DFT results

LaPd$_{2}$P$_{2}$ (lanthanum palladium phosphide) (I4/mmm) was studied in DFT (r2SCAN), where its mean atomic volume equals 17.6 Å3/atom.